DFT results

[r²SCAN+rVV10 and r²SCAN] orthorhombic C3H5NO2SZn (space group P212121): position of the strongest infrared absorption band = 1555 cm^-1, band strength A of the most intense IR absorption = 440 km/mol, ΣI_IR = 2864 km/mol, largest ωLO among the polar modes = 3539 cm^-1
[DFT (r2SCAN)] Rb6HgSe4 (space group P63mc): NLO coefficient d_powder = 2.16 pm/V, maximum SHG coefficient d for parallel pump and harmonic polarizations = 5.30 pm/V, nonlinear optical Miller delta δM = 0.090 pm/V
[DFT (r2SCAN)] orthorhombic CuScZrSe4 (space group Imma), for T = 600 K: phonon frequency below which 50% of the heat is carried for a grain size of 100 nm = 42 cm^-1, phonon frequency below which 90% of the heat is carried for a grain size of 100 nm = 130 cm^-1
[HSE06+SOC] Cu2MgSiSe2S2 (space group Fmm2), electrons: thermopower at 600 K for a doping level of 1e+18 cm⁻³ = -404 μV/K, thermopower at 600 K for a doping level of 1e+19 cm⁻³ = -214 μV/K, thermopower at 600 K for a doping level of 1e+20 cm⁻³ = -85 μV/K
[HSE06+SOC] monoclinic Ca2ScNbO6 (space group P21/c), p-type carriers: thermopower at 300 K for a doping level of 1e+18 cm⁻³ = 733 μV/K, thermopower at 300 K for a doping level of 1e+19 cm⁻³ = 536 μV/K, thermopower at 300 K for a doping level of 1e+20 cm⁻³ = 344 μV/K, thermopower at 300 K for a doping level of 1e+21 cm⁻³ = 182 μV/K
[DFT (r2SCAN)] orthorhombic SrAu2GeS4 (space group I222) (remark: signs depend on the cell's orientation): second-order nonlinear coefficient d14 = -11.4 pm/V
[r²SCAN+rVV10] α-CsCl (space group Pm-3m), for T = 300 K: lattice thermal conductivity = 1.3 W/(m·K), κL (isotopically pure) = 1.3 W/(m·K), phonon thermal conductivity κph in grains of size 100 nm = 0.90 W/(m·K), lattice thermal diffusivity αL = 1.1 mm²/s, isochoric heat capacity per unit volume = 1.19 MJ/(m³ K), heat-capacity-weighted mean anharmonic linewidth relative to frequency (%) = 5.5; vs measured: thermal conductivity 0.95 W/(m K) (CsCl structure, 298 K)
[HSE06+SOC] Si2(CN2)N2 (space group Aea2), holes: thermopower at 600 K for a doping level of 1e+18 cm⁻³ = 812 μV/K, thermopower at 600 K for a doping level of 1e+19 cm⁻³ = 614 μV/K, thermopower at 600 K for a doping level of 1e+20 cm⁻³ = 417 μV/K, thermopower at 600 K for a doping level of 1e+21 cm⁻³ = 227 μV/K
[HSE06+SOC] Na8CeSi6O18 (space group R-3m), holes (remark: The holes are so heavy that they may hop rather than move in bands, which the calculation assumes): thermopower at 300 K for a doping level of 1e+18 cm⁻³ = 744 μV/K, thermopower at 300 K for a doping level of 1e+19 cm⁻³ = 546 μV/K, thermopower at 300 K for a doping level of 1e+20 cm⁻³ = 348 μV/K, thermopower at 300 K for a doping level of 1e+21 cm⁻³ = 155 μV/K
[r²SCAN+U and HSE06] AgCr3O8 (space group C2/m): high-frequency dielectric constant ε∞ = 4.78, ionic contribution to the dielectric constant = 3.68, refr. index = 2.19, birefringence Δn = 0.220, R (below Eg) = 0.139, αe = 21.3 Å³ per formula unit
[r²SCAN+SOC] tetragonal BeCdSn2As4 (space group I-42m), electron carriers (remark: The undoped crystal's own electrons and holes change the coefficient by 10 μV/K or more up to 10¹⁸ per cm³ at 600 K and up to 10¹⁹ at 900 K, and the second set's often at heavier doping and lower temperature too. Those values hang on the gap, and on giving electrons and holes the same relaxation time. r2SCAN usually makes a gap too narrow. HSE06 gives these bands a gap of 0.60 eV): thermopower at 600 K for a doping level of 1e+18 cm⁻³ = -240 μV/K, thermopower at 600 K for a doping level of 1e+19 cm⁻³ = -214 μV/K, thermopower at 600 K for a doping level of 1e+20 cm⁻³ = -81 μV/K
[r²SCAN+U+rVV10] tetragonal MoO(PO4) (space group P4/n) (remark: without LO-TO splitting): maximum zone-center phonon frequency (no LO-TO splitting) = 1143 cm^-1